First-principles data

transition-state theory with Eckart tunneling on ωB97M-V//ωB97X-D3(BJ) run on the gas-phase protolysis SiHI2NH2 + NH3 → SiI2(NH2)2 + H2 (remark: this method missed its lab check on rates) finished: log10 of the high-pressure-limit rate constant (cm³ molecule⁻¹ s⁻¹) at 100 °C = -31.4, log10 of the high-pressure-limit rate constant (cm³ molecule⁻¹ s⁻¹) at 200 °C = -28.0, log10 of the high-pressure-limit rate constant (cm³ molecule⁻¹ s⁻¹) at 300 °C = -25.6, log10 of the high-pressure-limit rate constant (cm³ molecule⁻¹ s⁻¹) at 400 °C = -23.9
transition-state theory with Eckart tunneling on r2SCAN-D4//ωB97X-D3(BJ) run on the gas-phase oxidative addition NbCp(CO)3 + H2O → NbHCp(OH)(CO)3 (remark: the same calculation in ωB97M-V missed its lab check on rates; may be far slower at low pressure) finished: log10 of the high-pressure-limit rate constant (cm³ molecule⁻¹ s⁻¹) at 100 °C = -15.3, log10 of the high-pressure-limit rate constant (cm³ molecule⁻¹ s⁻¹) at 200 °C = -15.0, log10 of the high-pressure-limit rate constant (cm³ molecule⁻¹ s⁻¹) at 300 °C = -14.7, log10 of the high-pressure-limit rate constant (cm³ molecule⁻¹ s⁻¹) at 400 °C = -14.4
transition-state theory with Eckart tunneling on ωB97M-V//ωB97X-D3(BJ) run on the gas-phase abstraction InCl3 + GeH3 → InCl2 + GeH3Cl (remark: overstated, as the saddle lies below the reactants) finished: log10 of the high-pressure-limit rate constant (cm³ molecule⁻¹ s⁻¹) at 100 °C = -13.1, log10 of the high-pressure-limit rate constant (cm³ molecule⁻¹ s⁻¹) at 200 °C = -13.1, log10 of the high-pressure-limit rate constant (cm³ molecule⁻¹ s⁻¹) at 300 °C = -13.1, log10 of the high-pressure-limit rate constant (cm³ molecule⁻¹ s⁻¹) at 400 °C = -13.1
transition-state theory with Eckart tunneling on PW6B95-D3(BJ)//ωB97X-D3(BJ) run on gas-phase protolysis TiCpCl3 + HCl → TiCl4 + CpH (remark: the same calculation in ωB97M-V missed its lab check on rates) finished: log10 of the high-pressure-limit rate constant (cm³ molecule⁻¹ s⁻¹) at 100 °C = -34.5, log10 of the high-pressure-limit rate constant (cm³ molecule⁻¹ s⁻¹) at 200 °C = -30.2, log10 of the high-pressure-limit rate constant (cm³ molecule⁻¹ s⁻¹) at 300 °C = -27.3, log10 of the high-pressure-limit rate constant (cm³ molecule⁻¹ s⁻¹) at 400 °C = -25.3
transition-state theory with Eckart tunneling on PW6B95-D3(BJ)//ωB97X-D3(BJ) run on vapor-phase conversion of ReF₆ and CH₃ into ReF₅ and CH₃F by an abstraction mechanism (remark: not checked against measurements; strong spin-orbit coupling is left out) finished: log10 of the high-pressure-limit rate constant (cm³ molecule⁻¹ s⁻¹) at 100 °C = -10.3, log10 of the high-pressure-limit rate constant (cm³ molecule⁻¹ s⁻¹) at 200 °C = -10.7, log10 of the high-pressure-limit rate constant (cm³ molecule⁻¹ s⁻¹) at 300 °C = -10.8, log10 of the high-pressure-limit rate constant (cm³ molecule⁻¹ s⁻¹) at 400 °C = -10.9
transition-state theory with Eckart tunneling on r2SCAN-D4//ωB97X-D3(BJ) run on gas-phase ligand exchange PtH2(MeCp)(CH3) + AlH3 → PtH3(MeCp) + AlH2(CH3) (remark: not checked against measurements; part of the path wasn't followed, so the barrier may be higher) finished: log10 of the high-pressure-limit rate constant (cm³ molecule⁻¹ s⁻¹) at 100 °C = -15.6, log10 of the high-pressure-limit rate constant (cm³ molecule⁻¹ s⁻¹) at 200 °C = -15.2, log10 of the high-pressure-limit rate constant (cm³ molecule⁻¹ s⁻¹) at 300 °C = -14.9, log10 of the high-pressure-limit rate constant (cm³ molecule⁻¹ s⁻¹) at 400 °C = -14.6
transition-state theory with Eckart tunneling on ωB97M-V//ωB97X-D3(BJ) run on gas-phase insertion pathway from Ta(CH₃)₃Cl₂ + GeH₂ to Ta(GeH₂CH₃)(CH₃)₂Cl₂ (remark: this method missed its lab check on rates; part of the path wasn't followed, so the barrier may be higher; overstated, as the saddle lies below the reactants; may be far slower at low pressure) finished: log10 of the high-pressure-limit rate constant (cm³ molecule⁻¹ s⁻¹) at 100 °C = -12.8, log10 of the high-pressure-limit rate constant (cm³ molecule⁻¹ s⁻¹) at 200 °C = -13.0, log10 of the high-pressure-limit rate constant (cm³ molecule⁻¹ s⁻¹) at 300 °C = -13.1, log10 of the high-pressure-limit rate constant (cm³ molecule⁻¹ s⁻¹) at 400 °C = -13.1
transition-state theory with Eckart tunneling on ωB97M-V//ωB97X-D3(BJ) run on NbHCl₄ + SiH₄ → NbH₂Cl₃ + SiH₃Cl (gas-phase ligand exchange) (remark: not checked against measurements) finished: log10 of the high-pressure-limit rate constant (cm³ molecule⁻¹ s⁻¹) at 100 °C = -25.2, log10 of the high-pressure-limit rate constant (cm³ molecule⁻¹ s⁻¹) at 200 °C = -22.7, log10 of the high-pressure-limit rate constant (cm³ molecule⁻¹ s⁻¹) at 300 °C = -21.1, log10 of the high-pressure-limit rate constant (cm³ molecule⁻¹ s⁻¹) at 400 °C = -19.9
transition-state theory with Eckart tunneling on PW6B95-D3(BJ)//ωB97X-D3(BJ) run on oxidative addition reaction Ir(Me-amd)(CO)₂(g) + SiH₄(g) → IrH(Me-amd)(SiH₃)(CO)₂(g), Me-amd: N,N'-dimethylacetamidinate (remark: the same calculation in ωB97M-V missed its lab check on rates; may be far slower at low pressure) finished: log10 of the high-pressure-limit rate constant (cm³ molecule⁻¹ s⁻¹) at 100 °C = -20.8
transition-state theory with Eckart tunneling on CCSD(T)//ωB97X-D3(BJ) run on the gas-phase protolysis SiCl3F + HF → SiCl2F2 + HCl (remark: the same calculation in ωB97M-V missed its lab check on rates) finished: log10 of the high-pressure-limit rate constant (cm³ molecule⁻¹ s⁻¹) at 100 °C = -31.0, log10 of the high-pressure-limit rate constant (cm³ molecule⁻¹ s⁻¹) at 200 °C = -27.2, log10 of the high-pressure-limit rate constant (cm³ molecule⁻¹ s⁻¹) at 300 °C = -24.7, log10 of the high-pressure-limit rate constant (cm³ molecule⁻¹ s⁻¹) at 400 °C = -22.9
transition-state theory with Eckart tunneling on PBE0-D3(BJ)//ωB97X-D3(BJ) run on SiHCl₃ + In(CH₃)₃ → SiCl₃CH₃ + InH(CH₃)₂ (gas-phase ligand exchange) (remark: not checked against measurements) finished: log10 of the high-pressure-limit rate constant (cm³ molecule⁻¹ s⁻¹) at 100 °C = -27.4, log10 of the high-pressure-limit rate constant (cm³ molecule⁻¹ s⁻¹) at 200 °C = -25.0, log10 of the high-pressure-limit rate constant (cm³ molecule⁻¹ s⁻¹) at 300 °C = -23.3, log10 of the high-pressure-limit rate constant (cm³ molecule⁻¹ s⁻¹) at 400 °C = -22.2
transition-state theory with Eckart tunneling on PW6B95-D3(BJ)//ωB97X-D3(BJ) run on the gas-phase protolysis NbH2F3 + H2 → NbH3F2 + HF (remark: the same calculation in ωB97M-V missed its lab check on rates) finished: log10 of the high-pressure-limit rate constant (cm³ molecule⁻¹ s⁻¹) at 100 °C = -29.4, log10 of the high-pressure-limit rate constant (cm³ molecule⁻¹ s⁻¹) at 200 °C = -25.7, log10 of the high-pressure-limit rate constant (cm³ molecule⁻¹ s⁻¹) at 300 °C = -23.3, log10 of the high-pressure-limit rate constant (cm³ molecule⁻¹ s⁻¹) at 400 °C = -21.6
transition-state theory with Eckart tunneling on PBE0-D3(BJ)//ωB97X-D3(BJ) run on the gas-phase oxidative addition Rh(MeCp) + CH4 → RhH(MeCp)(CH3) (remark: the same calculation in ωB97M-V missed its lab check on rates; needs a change of spin, so may be far slower; may be far slower at low pressure) finished: log10(k_∞/cm³ molecule⁻¹ s⁻¹) at 100 °C on the singlet surface = -13.8, log10(k_∞/cm³ molecule⁻¹ s⁻¹) at 200 °C on the singlet surface = -13.7, log10(k_∞/cm³ molecule⁻¹ s⁻¹) at 300 °C on the singlet surface = -13.6, log10(k_∞/cm³ molecule⁻¹ s⁻¹) at 400 °C on the singlet surface = -13.5
transition-state theory with Eckart tunneling on PBE0-D3(BJ)//ωB97X-D3(BJ) run on gas-phase formation of RuOF₃I and HF from RuOF₄ and HI by protonolysis (remark: the same calculation in ωB97M-V missed its lab check on rates; part of the path wasn't followed, so the barrier may be higher) finished: log10 of the high-pressure-limit rate constant (cm³ molecule⁻¹ s⁻¹) at 100 °C = -18.7, log10 of the high-pressure-limit rate constant (cm³ molecule⁻¹ s⁻¹) at 200 °C = -17.5, log10 of the high-pressure-limit rate constant (cm³ molecule⁻¹ s⁻¹) at 300 °C = -16.6, log10 of the high-pressure-limit rate constant (cm³ molecule⁻¹ s⁻¹) at 400 °C = -16.0
transition-state theory with Eckart tunneling on PW6B95-D3(BJ)//ωB97X-D3(BJ) run on gas-phase ligand exchange Ni(dmap)2 + SiH(CH3)3 → NiH(dmap) + Si(CH3)3(OCH(CH2N(CH3)2)(CH3)), dmap: 1-dimethylamino-2-propoxide (remark: not checked against measurements; needs a change of spin, so may be far slower; another path, which needs no crossing of spins, may set the rate) finished: log10 k_HPL (triplet pathway, T = 100 °C, k in cm³/molecule/s) = -20.9, log10 k_HPL (triplet pathway, T = 200 °C, k in cm³/molecule/s) = -19.6, log10 k_HPL (triplet pathway, T = 300 °C, k in cm³/molecule/s) = -18.8, log10 k_HPL (triplet pathway, T = 400 °C, k in cm³/molecule/s) = -18.2
transition-state theory with Eckart tunneling on r2SCAN-D4//ωB97X-D3(BJ) run on the gas-phase protolysis Ga(CH3)3 + HBr → Ga(CH3)2Br + CH4 (remark: the same calculation in ωB97M-V missed its lab check on rates) finished: log10 of the high-pressure-limit rate constant (cm³ molecule⁻¹ s⁻¹) at 100 °C = -12.6, log10 of the high-pressure-limit rate constant (cm³ molecule⁻¹ s⁻¹) at 200 °C = -12.6, log10 of the high-pressure-limit rate constant (cm³ molecule⁻¹ s⁻¹) at 300 °C = -12.6, log10 of the high-pressure-limit rate constant (cm³ molecule⁻¹ s⁻¹) at 400 °C = -12.6
transition-state theory with Eckart tunneling on CCSD(T)//ωB97X-D3(BJ) run on the gas-phase protolysis MoF6 + HBr → MoBrF5 + HF (remark: the same calculation in ωB97M-V missed its lab check on rates; part of the path wasn't followed, so the barrier may be higher; its basis overbinds saddles with such heavy atoms, so the barrier is probably too low) finished: log10 of the high-pressure-limit rate constant (cm³ molecule⁻¹ s⁻¹) at 100 °C = -26.8, log10 of the high-pressure-limit rate constant (cm³ molecule⁻¹ s⁻¹) at 200 °C = -23.8, log10 of the high-pressure-limit rate constant (cm³ molecule⁻¹ s⁻¹) at 300 °C = -21.8, log10 of the high-pressure-limit rate constant (cm³ molecule⁻¹ s⁻¹) at 400 °C = -20.4
transition-state theory with Eckart tunneling on ωB97M-V//ωB97X-D3(BJ) run on SnH₃(CH₃) + SiH₄ → SnH₄ + SiH₃CH₃ (gas-phase ligand exchange) (remark: not checked against measurements) finished: log10 of the high-pressure-limit rate constant (cm³ molecule⁻¹ s⁻¹) at 100 °C = -51.5, log10 of the high-pressure-limit rate constant (cm³ molecule⁻¹ s⁻¹) at 200 °C = -43.3, log10 of the high-pressure-limit rate constant (cm³ molecule⁻¹ s⁻¹) at 300 °C = -38.0, log10 of the high-pressure-limit rate constant (cm³ molecule⁻¹ s⁻¹) at 400 °C = -34.2
transition-state theory with Eckart tunneling on ωB97M-V//ωB97X-D3(BJ) run on the gas-phase protolysis Mo(OH)F5 + H2O → Mo(OH)2F4 + HF (remark: this method missed its lab check on rates) finished: log10 of the high-pressure-limit rate constant (cm³ molecule⁻¹ s⁻¹) at 100 °C = -21.9, log10 of the high-pressure-limit rate constant (cm³ molecule⁻¹ s⁻¹) at 200 °C = -20.4, log10 of the high-pressure-limit rate constant (cm³ molecule⁻¹ s⁻¹) at 300 °C = -19.4, log10 of the high-pressure-limit rate constant (cm³ molecule⁻¹ s⁻¹) at 400 °C = -18.6
transition-state theory with Eckart tunneling on r2SCAN-D4//ωB97X-D3(BJ) run on the gas-phase abstraction MoO2(acac)2 + OH → MoO2(CH3C(O)CHC(CH2)O)(acac) + H2O, acac: acetylacetonate (remark: not checked against measurements; overstated, as the saddle lies below the reactants) finished: log10 of the high-pressure-limit rate constant (cm³ molecule⁻¹ s⁻¹) at 100 °C = -9.4, log10 of the high-pressure-limit rate constant (cm³ molecule⁻¹ s⁻¹) at 200 °C = -9.9, log10 of the high-pressure-limit rate constant (cm³ molecule⁻¹ s⁻¹) at 300 °C = -10.4, log10 of the high-pressure-limit rate constant (cm³ molecule⁻¹ s⁻¹) at 400 °C = -10.8
transition-state theory with Eckart tunneling on r2SCAN-D4//ωB97X-D3(BJ) run on gas-phase ligand exchange Cu(dmap)2 + SiH2Cl2 → CuH(dmap) + SiHCl2OCH(CH2N(CH3)2)(CH3), dmap: 1-dimethylamino-2-propoxide (remark: not checked against measurements; overstated, as the saddle lies below the reactants) finished: log10 of the high-pressure-limit rate constant (cm³ molecule⁻¹ s⁻¹) at 100 °C = -12.6, log10 of the high-pressure-limit rate constant (cm³ molecule⁻¹ s⁻¹) at 200 °C = -13.4, log10 of the high-pressure-limit rate constant (cm³ molecule⁻¹ s⁻¹) at 300 °C = -14.0, log10 of the high-pressure-limit rate constant (cm³ molecule⁻¹ s⁻¹) at 400 °C = -14.3
transition-state theory with Eckart tunneling on PBE0-D3(BJ)//ωB97X-D3(BJ) run on vapor-phase exchange reaction of Si(OCH₃)₄ with SiH₃N(CH₃)₂ yielding Si(N(CH₃)₂)(OCH₃)₃ and SiH₃OCH₃ (remark: not checked against measurements) finished: log10 of the high-pressure-limit rate constant (cm³ molecule⁻¹ s⁻¹) at 100 °C = -24.1, log10 of the high-pressure-limit rate constant (cm³ molecule⁻¹ s⁻¹) at 200 °C = -22.6, log10 of the high-pressure-limit rate constant (cm³ molecule⁻¹ s⁻¹) at 300 °C = -21.6, log10 of the high-pressure-limit rate constant (cm³ molecule⁻¹ s⁻¹) at 400 °C = -20.9
transition-state theory with Eckart tunneling on PBE0-D3(BJ)//ωB97X-D3(BJ) run on gas-phase addition Mo((CH3)3CN)2Cl2 + H2 → MoH((CH3)3CNH)((CH3)3CN)Cl2 (remark: not checked against measurements; may be far slower at low pressure) finished: log10 of the high-pressure-limit rate constant (cm³ molecule⁻¹ s⁻¹) at 100 °C = -30.4, log10 of the high-pressure-limit rate constant (cm³ molecule⁻¹ s⁻¹) at 200 °C = -26.7, log10 of the high-pressure-limit rate constant (cm³ molecule⁻¹ s⁻¹) at 300 °C = -24.2, log10 of the high-pressure-limit rate constant (cm³ molecule⁻¹ s⁻¹) at 400 °C = -22.4
transition-state theory with Eckart tunneling on PW6B95-D3(BJ)//ωB97X-D3(BJ) run on the gas-phase protolysis TaI5 + PH3 → Ta(PH2)I4 + HI (remark: the same calculation in ωB97M-V missed its lab check on rates) finished: log10 of the high-pressure-limit rate constant (cm³ molecule⁻¹ s⁻¹) at 100 °C = -22.2, log10 of the high-pressure-limit rate constant (cm³ molecule⁻¹ s⁻¹) at 200 °C = -20.4, log10 of the high-pressure-limit rate constant (cm³ molecule⁻¹ s⁻¹) at 300 °C = -19.1, log10 of the high-pressure-limit rate constant (cm³ molecule⁻¹ s⁻¹) at 400 °C = -18.2
transition-state theory with Eckart tunneling on PW6B95-D3(BJ)//ωB97X-D3(BJ) run on gas-phase formation of W(CH₃O)Br₄ and HBr from WBr₅ and CH₃OH by protonolysis (remark: the same calculation in ωB97M-V missed its lab check on rates; strong spin-orbit coupling is left out) finished: log10 of the high-pressure-limit rate constant (cm³ molecule⁻¹ s⁻¹) at 100 °C = -15.2, log10 of the high-pressure-limit rate constant (cm³ molecule⁻¹ s⁻¹) at 200 °C = -15.1, log10 of the high-pressure-limit rate constant (cm³ molecule⁻¹ s⁻¹) at 300 °C = -14.9, log10 of the high-pressure-limit rate constant (cm³ molecule⁻¹ s⁻¹) at 400 °C = -14.8
transition-state theory with Eckart tunneling on PW6B95-D3(BJ)//ωB97X-D3(BJ) run on AlH₂(C₂H₅) + SiH₄ → AlH₃ + SiH₃CH₂CH₃ (gas-phase ligand exchange) (remark: not checked against measurements) finished: log10 of the high-pressure-limit rate constant (cm³ molecule⁻¹ s⁻¹) at 100 °C = -25.3, log10 of the high-pressure-limit rate constant (cm³ molecule⁻¹ s⁻¹) at 200 °C = -22.8, log10 of the high-pressure-limit rate constant (cm³ molecule⁻¹ s⁻¹) at 300 °C = -21.2, log10 of the high-pressure-limit rate constant (cm³ molecule⁻¹ s⁻¹) at 400 °C = -20.0
transition-state theory with Eckart tunneling on PW6B95-D3(BJ)//ωB97X-D3(BJ) run on gas-phase formation of W(OH)₃Cl₂ and HCl from W(OH)₂Cl₃ and H₂O by protonolysis (remark: the same calculation in ωB97M-V missed its lab check on rates; strong spin-orbit coupling is left out) finished: log10 of the high-pressure-limit rate constant (cm³ molecule⁻¹ s⁻¹) at 100 °C = -15.9, log10 of the high-pressure-limit rate constant (cm³ molecule⁻¹ s⁻¹) at 200 °C = -15.5, log10 of the high-pressure-limit rate constant (cm³ molecule⁻¹ s⁻¹) at 300 °C = -15.2, log10 of the high-pressure-limit rate constant (cm³ molecule⁻¹ s⁻¹) at 400 °C = -14.9
transition-state theory with Eckart tunneling on r2SCAN-D4//ωB97X-D3(BJ) run on the gas-phase silylation Sn(CH3)4 + Si2H6 → Sn(SiH3)(CH3)3 + SiH3CH3 (remark: not checked against measurements) finished: log10 of the high-pressure-limit rate constant (cm³ molecule⁻¹ s⁻¹) at 100 °C = -51.0, log10 of the high-pressure-limit rate constant (cm³ molecule⁻¹ s⁻¹) at 200 °C = -43.3, log10 of the high-pressure-limit rate constant (cm³ molecule⁻¹ s⁻¹) at 300 °C = -38.3, log10 of the high-pressure-limit rate constant (cm³ molecule⁻¹ s⁻¹) at 400 °C = -34.7